First-principles data

## Ba2LaNbO6 (Pn-3)
r²SCAN results
bandgap (r2SCAN, SOC not included): 3.60 eV

## tetragonal EuCu<sub>4</sub>Al<sub>8</sub> (I4/mmm)
r²SCAN results
atomic volume: 15 Å^3/atom

## orthorhombic GdRe<sub>4</sub>Si<sub>2</sub> (Pnnm)
r²SCAN results
average QTAIM atomic volume of Gd: 15.6 Å3
average QTAIM atomic volume of Re: 17.6 Å3
average QTAIM atomic volume of Si: 13.2 Å3

## manganese gold nitride (Mn₂AuN) (P6₃/mmc)
r²SCAN results
magnitude of the N quadrupole coupling constant: 0.307 MHz
highest ν<sub>NQR</sub>(N): 0.299 MHz

## monoclinic KSr<sub>2</sub>AcTe<sub>4</sub> (P2/m)
r2SCAN+rVV10 results
distance between the nearest strontium and tellurium atoms: 3.30 Å
distance between the nearest actinium and tellurium atoms: 3.32 Å
distance between the nearest potassium and tellurium atoms: 3.39 Å

## Fe2RuPt8 (C2/m)
r²SCAN results
magnitude of m<sub>s</sub>(Fe) with SOC: 3.45 μ_B
magnitude of m<sub>s</sub>(Ru) with SOC: 1.74 μ_B
magnitude of m<sub>s</sub>(Pt) with SOC: 0.34 μ_B
net spin magnetic moment including spin–orbit interaction: 11.11 μB per formula unit

## NiMoO4 (P21/c)
r2SCAN+U results
elastic tensor component C<sub>44</sub>: 39.8 GPa
elastic tensor component C<sub>55</sub>: 44.8 GPa
elastic tensor component C<sub>66</sub>: 49.0 GPa
elastic tensor component C<sub>15</sub>: -2.9 GPa
elastic tensor component C<sub>25</sub>: -6.8 GPa
elastic tensor component C<sub>35</sub>: 8.0 GPa

## La4Fe3C5 (C2/m)
r²SCAN results
highest spin moment in any atom-centred sphere: 2.44 μ_B